Relaxed structures from a DFT study of V on Si's site at the Si core of the 30° Shockley partial in SiC (F-43m)

They can include metastable forms and reference structures, such as a clean host or a free molecule. Learned potentials proposed many of the starting structures, and made any amorphous part.

The defect in the dipole's cell (C288Si287V, charge +2, net moment 1 μB), relaxed in r2SCAN:
576
Lattice="16.4965 -15.1155 0.7512 15.6266 15.1155 -0.6638 0 0 12.3218" pbc="T T T"
C 9.606 7.226 -0.274
Si 20.335 5.352 -0.162
C 20.321 7.227 -0.171
Si 11.402 7.848 -0.193
Si 22.09 7.862 -0.227
C 11.418 9.751 -0.177
C 16.853 2.197 -0.05
Si 13.271 2.824 -0.09
Si 18.612 2.833 -0.073
C 13.222 4.71 -0.142
C 18.572 4.715 -0.12
Si 15.002 5.337 -0.121
C 14.985 7.225 -0.134
Si 16.765 7.851 -0.129
C 16.769 9.738 -0.107
Si 13.216 10.368 -0.114
Si 18.548 10.362 -0.125
C 18.566 12.247 -0.074
Si 11.668 0.299 0.042
Si 16.935 0.312 0.037
C 13.257 12.27 -0.049
Si 15.066 12.899 -0.027
C 9.975 -0.364 0.116
Si 9.989 -2.252 0.229
Si 20.629 -2.194 0.187
C 22.515 -5.34 0.319
C 24.307 -2.777 0.332
Si 8.253 -4.815 0.366
Si 24.305 -4.704 0.387
C 8.273 -2.996 0.36
C 6.463 -5.393 0.452
Si 4.706 -2.235 0.546
Si 26.125 -2.211 0.604
C 4.734 -0.338 0.656
Si 3.048 0.319 0.741
C 26.258 -0.323 0.838
C 31.676 -0.319 0.832
Si 29.931 0.329 0.869
C 3.236 2.21 0.912
Si 5.06 2.818 0.974
Si 26.52 2.893 1.119
C 5.098 4.712 1.058
C 26.551 4.758 1.174
Si 6.904 5.313 1.19
Si 8.706 7.862 1.241
C 7.368 -0.503 1.258
C 8.785 2.143 1.317
C 24.751 2.35 1.257
C 10.525 4.7 1.329
Si 22.99 5.394 1.291
C 22.984 7.255 1.296
Si 10.566 2.807 1.385
Si 21.261 2.854 1.412
C 15.903 4.711 1.428
C 21.235 4.731 1.37
Si 12.313 5.331 1.38
Si 17.674 5.341 1.419
C 12.302 7.226 1.361
C 17.657 7.224 1.407
Si 14.091 7.85 1.402
Si 19.43 7.852 1.38
C 14.102 9.745 1.425
C 19.429 9.731 1.398
Si 15.891 10.369 1.442
C 23.112 -0.305 1.533
C 14.181 2.195 1.475
C 19.515 2.205 1.473
Si 15.949 2.826 1.477
C 15.928 12.263 1.501
Si 17.72 12.895 1.492
C 12.527 -0.326 1.621
C 17.847 -0.318 1.591
Si 9.001 0.267 1.571
Si 14.28 0.31 1.586
Si 19.595 0.322 1.564
Si 24.751 0.536 1.56
C 14.399 -12.899 1.687
Si 16.194 -12.267 1.667
C 16.231 -10.38 1.729
Si 18.022 -9.753 1.741
Si 16.22 -4.719 1.74
C 16.174 -2.834 1.691
Si 12.61 -2.21 1.707
Si 17.941 -2.204 1.689
Si 12.697 -9.732 1.777
C 12.691 -7.857 1.797
C 18.032 -7.864 1.765
Si 14.467 -7.228 1.765
Si 19.82 -7.241 1.801
C 14.447 -5.347 1.753
C 19.811 -5.347 1.783
Si 10.888 -4.733 1.816
Si 21.595 -4.719 1.831
C 10.856 -2.853 1.781
C 21.56 -2.823 1.769
Si 7.359 -2.304 1.84
Si 23.334 -2.172 1.795
C 23.414 -7.889 1.92
Si 9.136 -7.245 1.898
C 9.125 -5.381 1.909
C 25.215 -5.335 1.963
Si 5.575 -4.763 2.008
C 5.588 -2.893 2.035
Si 27.018 -4.739 2.103
Si 5.797 0.273 2.112
C 27.046 -2.823 2.167
Si 28.867 -2.224 2.243
C 2.183 -0.325 2.272
Si 0.441 0.32 2.318
C 29.017 -0.307 2.391
V 27.193 0.291 2.513
C 5.988 2.152 2.504
C 27.381 2.221 2.663
Si 25.662 5.391 2.734
Si 7.817 2.741 2.781
Si 23.882 2.958 2.829
C 7.813 4.662 2.767
C 23.879 4.8 2.819
Si 9.606 5.315 2.841
C 9.607 7.226 2.807
C 13.219 4.707 2.938
Si 20.338 5.354 2.918
C 14.985 7.226 2.946
C 20.323 7.231 2.909
Si 11.402 7.849 2.887
Si 22.093 7.87 2.853
C 11.416 9.754 2.904
C 11.483 2.183 2.968
C 16.857 2.198 3.03
C 22.164 2.228 2.951
Si 13.265 2.818 2.993
Si 18.615 2.834 3.007
C 18.574 4.716 2.96
Si 15 5.336 2.96
Si 16.767 7.853 2.951
C 16.775 9.742 2.972
Si 13.213 10.371 2.964
Si 18.557 10.368 2.955
C 13.249 12.276 3.029
C 18.597 12.259 3.003
C 15.195 -0.321 3.133
C 20.489 -0.311 3.132
Si 11.585 0.301 3.135
Si 16.946 0.313 3.117
Si 22.211 0.341 3.06
Si 15.055 12.9 3.053
C 17.057 -12.902 3.197
Si 18.86 -12.274 3.21
C 13.513 -2.84 3.247
Si 15.272 -2.205 3.219
C 9.791 -0.344 3.216
Si 13.553 -12.257 3.251
C 13.568 -10.376 3.302
C 18.905 -10.383 3.282
Si 20.704 -9.765 3.338
Si 15.355 -9.744 3.279
C 15.355 -7.86 3.301
Si 11.804 -7.231 3.349
Si 17.138 -7.233 3.302
C 11.787 -5.358 3.341
C 17.121 -5.346 3.289
Si 13.553 -4.721 3.294
Si 18.901 -4.721 3.306
C 18.856 -2.833 3.253
Si 9.944 -2.219 3.314
Si 20.626 -2.199 3.271
C 10.034 -7.867 3.41
C 20.721 -7.867 3.356
Si 22.515 -7.247 3.432
C 22.52 -5.332 3.4
C 24.325 -2.755 3.414
C 6.455 -5.375 3.534
Si 8.218 -4.734 3.452
Si 24.313 -4.696 3.468
C 8.179 -2.819 3.451
Si 4.767 -2.243 3.621
Si 26.159 -2.225 3.726
C 4.944 -0.35 3.712
Si 3.147 0.304 3.802
C 31.641 -0.318 3.917
Si 29.904 0.339 3.992
Si 24.775 0.536 4.001
C 3.26 2.198 3.985
Si 5.075 2.808 4.046
C 26.385 -0.346 4.136
C 5.104 4.707 4.131
Si 26.532 2.916 4.247
C 26.552 4.773 4.254
Si 6.907 5.313 4.267
Si 8.707 7.864 4.321
C 8.751 2.125 4.416
C 24.78 2.341 4.351
C 10.517 4.691 4.411
Si 22.989 5.396 4.378
C 12.3 7.223 4.441
C 22.984 7.256 4.377
Si 10.552 2.793 4.472
Si 21.261 2.855 4.492
C 15.903 4.711 4.508
C 21.235 4.732 4.451
Si 12.309 5.327 4.461
Si 17.675 5.341 4.499
C 17.656 7.224 4.487
Si 14.09 7.85 4.481
Si 19.429 7.851 4.461
C 14.102 9.746 4.502
C 19.427 9.729 4.481
Si 15.892 10.37 4.52
C 23.203 -0.27 4.61
Si 14.284 0.309 4.648
C 14.183 2.195 4.553
C 19.515 2.206 4.555
Si 15.95 2.826 4.556
C 15.929 12.263 4.574
Si 17.722 12.896 4.562
C 12.534 -0.328 4.669
C 17.845 -0.318 4.679
Si 19.592 0.323 4.653
C 14.394 -12.893 4.775
Si 16.191 -12.262 4.75
C 16.23 -10.377 4.811
Si 18.021 -9.749 4.823
C 18.033 -7.859 4.846
Si 14.469 -7.226 4.848
C 14.448 -5.346 4.836
Si 16.221 -4.718 4.822
C 10.857 -2.858 4.836
C 16.175 -2.833 4.774
C 21.576 -2.81 4.849
Si 12.61 -2.212 4.774
Si 17.941 -2.204 4.772
Si 8.929 0.26 4.823
Si 12.7 -9.727 4.862
C 12.693 -7.853 4.88
Si 19.822 -7.237 4.882
C 19.816 -5.341 4.864
Si 10.889 -4.736 4.883
Si 21.602 -4.71 4.912
Si 23.358 -2.152 4.88
C 23.416 -7.888 4.998
Si 9.136 -7.246 4.958
C 9.126 -5.383 4.954
C 25.217 -5.333 5.044
Si 5.572 -4.768 5.1
C 5.576 -2.902 5.148
Si 7.336 -2.297 5.101
Si 27.023 -4.741 5.191
C 27.062 -2.836 5.27
Si 28.881 -2.213 5.342
C 2.196 -0.323 5.315
Si 0.45 0.319 5.378
Si 5.721 0.29 5.365
C 29.012 -0.313 5.515
Si 27.289 0.358 5.627
C 5.956 2.176 5.602
C 7.34 -0.491 5.681
C 27.384 2.239 5.74
C 7.807 4.67 5.848
Si 25.657 5.399 5.817
Si 7.798 2.756 5.872
Si 23.886 2.92 5.901
C 23.884 4.779 5.898
Si 9.604 5.316 5.922
C 9.607 7.227 5.887
Si 22.09 7.862 5.935
C 11.5 2.184 6.046
C 22.164 2.232 6.03
C 13.222 4.71 6.018
C 18.572 4.715 6.04
Si 15.001 5.338 6.039
Si 20.336 5.352 5.998
C 14.985 7.226 6.025
C 20.321 7.227 5.99
Si 11.403 7.847 5.969
Si 16.765 7.851 6.031
C 11.422 9.747 5.986
Si 13.219 10.367 6.047
Si 18.547 10.363 6.035
Si 22.261 0.361 6.122
C 16.854 2.198 6.111
Si 13.271 2.824 6.071
Si 18.613 2.834 6.088
C 16.769 9.738 6.052
C 18.566 12.248 6.085
C 13.265 12.263 6.114
Si 15.07 12.897 6.136
C 15.178 -0.319 6.215
C 20.523 -0.305 6.204
Si 11.668 0.299 6.203
Si 16.936 0.313 6.199
C 17.062 -12.903 6.272
Si 18.865 -12.275 6.285
Si 13.54 -12.249 6.34
C 13.503 -2.835 6.328
C 18.863 -2.829 6.333
Si 15.266 -2.204 6.3
Si 20.635 -2.194 6.348
C 9.975 -0.364 6.276
C 13.57 -10.37 6.386
C 18.908 -10.384 6.357
Si 20.706 -9.769 6.415
Si 15.354 -9.742 6.362
C 15.358 -7.858 6.383
C 20.722 -7.869 6.435
Si 11.8 -7.225 6.431
Si 17.14 -7.231 6.383
C 11.778 -5.35 6.422
C 17.125 -5.344 6.37
Si 13.549 -4.718 6.375
Si 18.904 -4.719 6.387
Si 9.989 -2.252 6.39
C 10.025 -7.851 6.491
Si 22.516 -7.248 6.512
C 22.52 -5.334 6.48
Si 8.253 -4.814 6.527
Si 24.313 -4.693 6.549
C 8.273 -2.995 6.521
C 24.322 -2.758 6.497
C 6.463 -5.392 6.614
Si 4.706 -2.235 6.706
Si 26.151 -2.192 6.799
C 4.734 -0.338 6.816
Si 3.049 0.319 6.901
C 31.683 -0.321 7
C 26.315 -0.29 7.101
Si 29.941 0.324 7.056
C 3.236 2.21 7.072
Si 5.06 2.819 7.134
C 5.098 4.712 7.219
Si 26.539 2.915 7.303
C 26.548 4.772 7.332
C 7.367 -0.503 7.418
C 24.766 2.339 7.43
Si 6.904 5.314 7.351
Si 8.707 7.863 7.401
C 8.785 2.143 7.478
Si 10.565 2.806 7.546
C 10.525 4.699 7.489
C 21.235 4.731 7.531
Si 12.313 5.33 7.541
Si 22.99 5.393 7.453
C 12.303 7.224 7.522
C 22.984 7.254 7.459
Si 19.43 7.853 7.54
Si 24.757 0.531 7.619
C 14.181 2.195 7.636
C 19.516 2.206 7.634
Si 15.949 2.827 7.638
Si 21.26 2.855 7.572
C 15.902 4.712 7.589
Si 17.674 5.342 7.58
C 17.656 7.225 7.568
Si 14.091 7.849 7.563
C 14.104 9.742 7.586
C 19.429 9.732 7.558
Si 15.892 10.368 7.604
C 23.136 -0.298 7.708
Si 9.001 0.267 7.732
Si 14.28 0.31 7.747
Si 19.601 0.323 7.726
C 15.932 12.26 7.663
Si 17.722 12.894 7.653
Si 16.194 -12.266 7.831
Si 17.943 -2.203 7.849
C 12.526 -0.325 7.782
C 17.852 -0.317 7.752
C 14.405 -12.898 7.852
C 16.233 -10.379 7.891
Si 18.022 -9.752 7.903
Si 12.697 -9.725 7.941
C 18.033 -7.862 7.926
Si 14.468 -7.226 7.926
C 14.448 -5.345 7.914
C 19.813 -5.345 7.944
Si 16.221 -4.717 7.901
C 10.856 -2.853 7.942
C 16.176 -2.833 7.852
C 21.566 -2.819 7.931
Si 12.61 -2.209 7.868
C 12.692 -7.852 7.958
Si 19.821 -7.239 7.962
Si 10.888 -4.732 7.977
Si 21.598 -4.717 7.993
Si 7.358 -2.304 8.001
Si 23.344 -2.177 7.963
C 23.415 -7.888 8.08
Si 9.135 -7.242 8.059
C 9.125 -5.379 8.07
C 25.218 -5.334 8.124
Si 5.575 -4.763 8.169
C 5.588 -2.893 8.196
Si 27.024 -4.737 8.265
C 27.063 -2.835 8.333
Si 5.797 0.273 8.273
Si 28.884 -2.221 8.412
C 2.19 -0.326 8.434
Si 0.449 0.317 8.482
C 29.023 -0.32 8.566
Si 27.307 0.345 8.649
C 5.988 2.152 8.665
C 27.385 2.232 8.805
Si 7.817 2.741 8.941
C 7.813 4.661 8.927
Si 25.662 5.394 8.894
Si 23.875 2.949 8.991
C 23.881 4.792 8.98
Si 9.606 5.314 9.002
C 9.607 7.225 8.968
Si 11.402 7.847 9.048
Si 22.092 7.871 9.014
C 11.483 2.183 9.129
C 22.16 2.23 9.113
C 13.219 4.707 9.1
C 18.573 4.716 9.12
Si 15 5.336 9.121
Si 20.337 5.355 9.078
C 14.985 7.225 9.107
C 20.323 7.232 9.07
Si 16.767 7.852 9.112
C 11.419 9.748 9.065
C 16.775 9.741 9.134
Si 13.216 10.366 9.127
Si 18.557 10.367 9.116
Si 22.217 0.35 9.228
C 16.856 2.198 9.19
Si 13.265 2.818 9.154
Si 18.613 2.835 9.167
C 13.257 12.263 9.195
C 18.598 12.259 9.165
Si 15.06 12.895 9.216
C 15.195 -0.32 9.293
C 20.498 -0.311 9.294
Si 11.585 0.301 9.296
Si 16.946 0.313 9.277
C 17.061 -12.903 9.359
Si 13.542 -12.254 9.411
Si 18.861 -12.274 9.372
C 18.906 -10.384 9.444
Si 15.353 -9.743 9.441
C 17.122 -5.345 9.45
C 13.513 -2.84 9.407
C 18.858 -2.832 9.414
Si 15.272 -2.205 9.38
Si 20.628 -2.199 9.432
C 9.791 -0.344 9.377
C 13.569 -10.371 9.464
Si 20.704 -9.766 9.499
C 15.356 -7.858 9.462
C 20.721 -7.867 9.517
Si 11.804 -7.23 9.511
Si 17.138 -7.232 9.463
C 11.787 -5.356 9.502
Si 13.554 -4.72 9.455
Si 18.902 -4.721 9.467
Si 9.944 -2.219 9.475
C 10.032 -7.865 9.572
Si 22.515 -7.247 9.593
C 22.52 -5.334 9.561
Si 8.217 -4.734 9.614
Si 24.313 -4.696 9.629
C 8.179 -2.819 9.613
C 24.325 -2.76 9.575
C 6.455 -5.374 9.694
Si 4.768 -2.243 9.783
Si 26.164 -2.207 9.865
C 4.947 -0.35 9.873
Si 3.15 0.303 9.964
C 26.376 -0.313 10.148
C 31.655 -0.323 10.081
Si 29.918 0.323 10.13
C 3.261 2.197 10.146
Si 5.075 2.807 10.207
Si 24.755 0.525 10.272
C 5.104 4.706 10.292
Si 26.545 2.912 10.374
C 26.55 4.77 10.412
Si 6.906 5.312 10.427
C 24.779 2.332 10.506
Si 22.988 5.396 10.537
C 22.983 7.256 10.536
Si 8.706 7.861 10.481
C 8.751 2.125 10.577
Si 10.552 2.793 10.633
C 10.517 4.691 10.572
C 21.233 4.732 10.611
Si 12.309 5.326 10.623
C 12.3 7.222 10.603
C 17.656 7.223 10.649
Si 14.09 7.848 10.644
Si 19.429 7.851 10.622
C 19.427 9.729 10.643
C 14.183 2.195 10.713
C 19.511 2.205 10.715
Si 15.95 2.826 10.717
Si 21.256 2.856 10.656
C 15.903 4.711 10.669
Si 17.674 5.341 10.66
C 14.102 9.743 10.666
Si 15.892 10.368 10.683
C 15.931 12.26 10.738
Si 17.723 12.895 10.725
C 12.534 -0.328 10.829
C 17.844 -0.318 10.837
C 23.194 -0.28 10.793
Si 14.284 0.309 10.808
Si 19.59 0.322 10.815
C 14.397 -12.9 10.931
Si 16.188 -12.265 10.91
C 16.174 -2.834 10.935
Si 12.61 -2.212 10.935
Si 17.94 -2.204 10.932
C 16.23 -10.378 10.971
Si 18.02 -9.75 10.983
Si 12.698 -9.727 11.02
C 12.692 -7.853 11.041
C 18.032 -7.861 11.007
Si 14.468 -7.227 11.008
Si 19.821 -7.238 11.043
C 14.447 -5.346 10.997
C 19.814 -5.343 11.025
Si 10.889 -4.736 11.044
Si 16.22 -4.718 10.983
C 10.856 -2.858 10.997
C 21.571 -2.814 11.01
Si 23.354 -2.167 11.043
Si 8.929 0.26 10.984
Si 9.136 -7.247 11.12
C 9.126 -5.384 11.116
Si 21.6 -4.715 11.073
C 23.415 -7.89 11.159
C 25.216 -5.337 11.205
Si 5.572 -4.768 11.261
Si 27.02 -4.741 11.344
C 5.576 -2.902 11.309
Si 7.336 -2.297 11.263
C 27.055 -2.838 11.413
Si 28.875 -2.218 11.492
C 2.2 -0.324 11.478
Si 0.454 0.318 11.534
Si 5.721 0.289 11.527
C 28.999 -0.318 11.651
Si 27.267 0.346 11.728
C 7.34 -0.491 11.843
C 5.956 2.176 11.764
C 27.377 2.229 11.883
Si 7.798 2.756 12.033
C 7.807 4.67 12.009
Si 25.657 5.391 11.974
Si 23.877 2.921 12.065
C 23.881 4.78 12.053
Si 9.604 5.316 12.083
C 11.5 2.184 12.207
C 22.157 2.227 12.188
Si 22.248 0.351 12.299
C 17.063 -12.904 12.432
Si 18.864 -12.275 12.446
C 15.177 -0.32 12.375
C 20.51 -0.307 12.363
Si 13.535 -12.256 12.489
C 13.568 -10.375 12.544
C 18.907 -10.385 12.518
Si 15.352 -9.744 12.521
C 15.356 -7.86 12.543
Si 17.138 -7.233 12.544
C 17.123 -5.346 12.53
Si 13.548 -4.719 12.536
Si 18.902 -4.72 12.547
C 13.502 -2.836 12.489
C 18.859 -2.831 12.493
Si 15.265 -2.205 12.46
Si 20.705 -9.771 12.576
C 20.72 -7.872 12.596
Si 11.8 -7.228 12.592
C 11.777 -5.351 12.584
C 10.025 -7.857 12.654
Si 22.513 -7.251 12.672
